crystal & symmetry & system & method & remark & result \\
\hline
reaction Si2Cl6* → 2 SiCl3* on Si-terminated tetragonal MoSi2(112) precovered with 4.8 I per nm² & - & cell cross-section 1.24 nm^2 & rev-vdW-DF2 & this method missed its lab check on clean surfaces' barriers; the barrier may be too high, as the path starts above the reactants' lowest state; the surface itself rearranges; the layer rearranges into a higher form than its reference, and a lower one may exist & forward barrier E_a,fwd, referenced to the adsorbed reactant 2.62 eV; E_TS relative to the gas-phase reactant 2.24 eV \\
4H-CSi & - & Mg-F pair (Mg_Si–F_i), at the k site of Si, total magnetic moment 2 μ_B for q = +1 and 1 μ_B for q = 0 & r2SCAN & the spin is unsure & generalized coordinate change ΔQ, charge states +1/0 1.85 amu^½ Å; largest atom displacement on changing charge state, +1/0 0.37 angstrom \\
amorphous ternary oxide containing indium and gallium in a mole ratio of 1 to 1 & - & O atom (bonded to 2 In and 1 Ga at 1.91 to 2.13 Å), no defects, quench #5 & HSE06 on r2SCAN geometries & such values missed their lab check; a learned potential made the glass & NQCC C_Q for ¹⁷O 6.19 MHz \\
amorphous In-Ga-Zn oxide (In:Ga:Zn = 2:1:2) & - & Zn atom (bonded to 4 O at 1.89 to 2.09 Å), defect-free, quenched sample 6 & r2SCAN & such values missed their lab check; a learned potential made the glass & nuclear quadrupole coupling constant C_Q of ⁶⁷Zn 21.0 MHz; electric-field-gradient (EFG) asymmetry η 0.81 \\
Al2Pt & Fm-3m & iodine trapped by the aluminum vacancy, I coordinated by 4 Pt and 6 Al, vacancy formation energy included, I referenced to I2 gas and removed Al to elemental Al & r2SCAN+rVV10 on rescaled r2SCAN geometries & not checked against measurements & heat of solution without zero-point correction 2.89 eV; E_sol incl. r2SCAN ZPE 2.91 eV \\
HfSiO4 & I41/amd & Mn on Hf's site, charge 0, spin 3/2, about C2v symmetry, nucleus: Si with 4 O at 1.63 to 1.64 Å, 3.68 Å from the atom with the most spin, mean of 2 alike & DD-PBE0 on HSE06 geometries & the isotropic part lacks core polarization & isotropic hyperfine constant a(²⁹Si) -3.50 MHz; b(²⁹Si) (A∥ = a + 2b) -0.43 MHz \\
amorphous In-Ga oxide (In:Ga = 1:5) & - & Ga atom (bonded to 4 O; to 5 O without the defect; 3.80 Å from the defect) at interstitial H (charge -1; as a hydroxyl; nearest metals Ga at 2.6 Å, Ga at 2.7 Å, Ga at 2.8 Å, Ga at 2.9 Å and Ga at 3.0 Å) & LAK on r2SCAN geometries & such values missed their lab check; a learned potential made the glass; metals trap two of the electrons, and in HSE06 such forms are almost never as stable as charge +1; includes a lasting rearrangement of the glass & ⁷¹Ga quadrupole coupling constant (C_Q) 32.4 MHz \\
P42/nmc-phase HfO2 whose cation sites are 6.25% Ho and whose O sites are 1.56% vacant, the vacancies compensating the dopant & - & fully relaxed, single Hf30Ho2O63 SQS & r2SCAN & not checked against measurements; the tetragonal cell is distorted, and is tetragonal only on average; the atoms moved further after the cell was relaxed, which leaves some stress; 4f levels left out & calculated band gap (counting any defect levels) 5.0 eV \\
Si–Si bond scission by OH⁻ in water for the silicon model cluster SiH(SiH3)2–SiH3 & - & with 1 more explicit water and 1 M etchant, adduct-forming associative path & DLPNO-CCSD(T)/CBS//B3LYP-D4 plus ωB97M-V/SMD solvation & this method missed its lab check; with so few waters the barrier may be far off & ΔG‡(25 °C, largest rise from reactants or any earlier minimum) 39.9 kJ mol⁻¹; base-10 logarithm of the per-bond Eyring rate in s⁻¹ at 25 °C and an etchant concentration of 1 mol L⁻¹ 5.8 \\
amorphous Ga-Zn oxide (Ga:Zn = 1:5) & - & Zn atom (bonded to 4 O; 3.94 Å from the defect) at an O vacancy holding one H (charge +1; as H on metal; the missing O was bonded to 1 Ga and 3 Zn; nearest metals Zn at 1.7 Å, Zn at 2.1 Å, Zn at 2.2 Å, Ga at 3.0 Å and Zn at 3.4 Å) & r2SCAN & such values missed their lab check; a learned potential made the glass & nuclear quadrupole coupling constant C_Q of ⁶⁷Zn 31.0 MHz; electric-field-gradient (EFG) asymmetry η 0.24 \\
amorphous ternary oxide containing gallium and zinc in a mole ratio of 1 to 2 & - & Ga atom (bonded to 4 O; 3.79 Å from the defect) at an O vacancy (charge +2; the missing O was bonded to 1 Ga and 2 Zn; nearest metals Zn at 1.7 Å, Ga at 2.6 Å, Zn at 3.1 Å, Zn at 3.2 Å and Ga at 3.3 Å) & r2SCAN & such values missed their lab check; a learned potential made the glass & ⁷¹Ga quadrupole coupling constant (C_Q) -9.1 MHz; electric-field-gradient (EFG) asymmetry η 0.59 \\
baddeleyite-type HfO2 & - & N-Ta pair (N_O–Ta_Hf), O site with Hf coordination number 3 and average bond distance 2.08 Å, supercell moment 1 μB for charge +3, 0 μB for charge +2, metastable atomic arrangement for charge +2 & HSE06 & one charge is never the lowest (negative U); the pair isn't bound at some charges; the host also self-traps holes; such barriers missed their lab check, and real ones can be far lower & hole capture barrier E_b (classical, CCD, initial charge state q = +2) 0.05 eV; nonradiative hole capture barrier in the Marcus approximation, charge state +2 before capture 0.04 eV \\
Si–Si bond scission by NH2O⁻ in water for the silicon model cluster SiH2(OH)–SiH3 & - & 3 extra explicit H2O, [etchant] = 1 M, associative pathway & ωB97M-V/C-PCM//B3LYP-D4 & this method missed its lab check & ΔG‡(25 °C, largest rise from reactants or any earlier minimum) 30.3 kJ mol⁻¹; base-10 logarithm of the per-bond Eyring rate in s⁻¹ at 25 °C and an etchant concentration of 1 mol L⁻¹ 7.5 \\
the reaction AlH2(dmap)* → AlH(dmap)* + H* on Al/Cu-terminated θ-CuAl2(101) & - & dmap: 1-dimethylamino-2-propoxide & rev-vdW-DF2 & this method missed its lab check; a bond is so stretched that an adsorbate may be little more than its pieces; the path may not begin at the reactant's pose & forward barrier E_a,fwd, referenced to the adsorbed reactant 0.28 eV \\
amorphous ternary oxide containing gallium and zinc in a mole ratio of 2 to 1 & - & O atom (bonded to 2 Ga and 1 Zn at 1.87 to 2.00 Å), no defects, quench #5 & r2SCAN & such values missed their lab check; a learned potential made the glass & NQCC C_Q for ¹⁷O 2.81 MHz; electric-field-gradient (EFG) asymmetry η 0.23 \\
β-N4Si3 & P63/m & Mg-H pair (Mg_Si–H_i), ground-state structure at each charge state q & HSE06 & the supercell may bias an open shell's anisotropy; not checked against measurements & slope of the defect formation energy versus biaxial strain in the (001) plane (tensile positive) for charge state 0 -301 meV/%; dE_f/dε for uniaxial stress ∥ [100] (ε > 0 in tension, q = 0, min. over orientations) -159 meV/%; dE_f/dε for uniaxial stress ∥ [100] (ε > 0 in tension, q = 0, max. over orientations) -40 meV/% \\
HF attack on a Si(GeH3)(OH)2-GeH3 cluster representing SiGe with Si–Ge bond rupture in aqueous medium & - & no extra explicit H2O, [etchant] = 1 M, direct route, no adduct & ωB97M-V/SMD//B3LYP-D4 & this method missed its lab check; the change with temperature is unreliable; ωB97M-V's barriers for Ge and SiGe are far above those from measured etch rates & ΔG‡(80 °C, largest rise from reactants or any earlier minimum) 162.8 kJ mol⁻¹; base-10 logarithm of the per-bond Eyring rate in s⁻¹ at 80 °C and an etchant concentration of 1 mol L⁻¹ -11.2 \\
edge-site Si(OH)F-Si bond of a Si10 cluster model of H-terminated Si(100), oxidized in water by a H2O2 + HCl mixture & - & stepwise oxidation by 1 molar preassociated etchant with 3 added explicit waters & r2SCAN-D4/SMD//B3LYP-D4 & this method missed its lab check & G(reactant complex) − G(separated reactants) at 25 °C 11.0 kJ mol⁻¹; G(adduct intermediate) − G(separated reactants) at 25 °C 48.8 kJ mol⁻¹; G_rel of TS2 (Si–O formation, Si–Si and O–O scission, 2 × H transfer, 25 °C, zero at isolated reactants) 38.5 kJ mol⁻¹; Gibbs free energy change from the separated reactants to the product complex at 25 °C -510.5 kJ mol⁻¹ \\
Ga2O3 (amorphous) & - & O atom (neighbours Ga at 1.82 Å (which has 4 O), Ga at 1.83 Å (4 O), Ga at 2.18 Å (5 O); 2.43 Å from the defect) at an O vacancy (charge +2; the missing O was bonded to 3 Ga; nearest metals Ga at 1.9 Å, Ga at 2.1 Å, Ga at 2.4 Å, Ga at 3.5 Å and Ga at 3.5 Å) & LAK with a full core hole on r2SCAN geometries & such values missed their lab check; a learned potential made the glass & oxygen K-edge absorption threshold shift ΔE relative to the same atom in the absence of the defect -0.64 eV; O K-edge NEXAFS centroid shift referenced to the same atom without the defect -0.29 eV \\
SiClI2 adsorbed on the (010) surface of NiSi with mixed Ni/Si termination (lattice parameters b < a < c) & - & - & r2SCAN+rVV10//rev-vdW-DF2 & the same calculation in rev-vdW-DF2 missed its lab check & E_form using HCl, SiH4, HI and H2 gases as references -3.95 eV \\
C & Fd-3m & As-Mg pair (As_C–Mg_C), charge 0, spin 1/2, about C3v symmetry, nucleus: C with 4 C at 1.49 to 1.55 Å, 4.84 Å from the atom with the most spin, mean of 3 alike & HSE06 & - & smallest-magnitude principal value of the ¹³C hyperfine tensor 4.38 MHz; principal ¹³C hyperfine coupling constant of intermediate magnitude 4.42 MHz; ¹³C hyperfine principal value A_zz (largest in magnitude) 7.16 MHz; core-polarization contribution to the ¹³C isotropic hyperfine coupling constant -0.44 MHz \\
wurtzite BeO & - & F-H pair (F_O–H_i), charge 0, Cs symmetry, atom: the defect's F, with 2 Be and 1 H as neighbours & r2SCAN & - & ω_E (stiffest axis, all other atoms clamped) 534 cm^-1; ν̃_E (intermediate-stiffness axis, all other atoms fixed) 506 cm^-1; ν̃_E (softest axis, all other atoms fixed) 235 cm^-1 \\
clean GaN(10-10) & - & surface N atom (bonded to 3 Ga, and to C of the adsorbate; level with the adsorbate-free surface's top heavy atom) beside reacted W(CO)6 (split into C6O5W (on Ga and N) and O (on Ga)), surface coverage 1.01 nm⁻² & r2SCAN ΔSCF on r2SCAN+rVV10 geometries & its lab check passed, but had no case like this; other products may be lower & BE(N 1s) relative to E_vac of the surface prior to adsorption (single-line experimental calibration) 402.79 eV; N 1s binding energy shift relative to the substrate peak 1.00 eV; N 1s XPS shift due to initial-state effects, measured from the substrate's own peak 0.71 eV; screening component of the substrate-referenced nitrogen 1s binding-energy shift 0.29 eV \\
free-standing 2H-WS2 monolayer containing Si_W beside V_S & - & - & HSE06 & not checked against measurements & binding energy for neutral defects (> 0 is attractive) 1.79 eV \\